Calculated properties

formula & symmetry & functional & remark & net magnetization [μB per atom] \\
\hline
LiMgSn & No. 216 & r²SCAN+rVV10 & - & 0.00 \\
MgBeS₂ & No. 29 & r2SCAN meta-GGA & - & 0.00 \\
ScTc & No. 221 & r2SCAN meta-GGA & the magnetic order is undecided & 0.00 \\
YTh₂N & No. 194 & r2SCAN meta-GGA & the magnetic order is undecided & 0.00 \\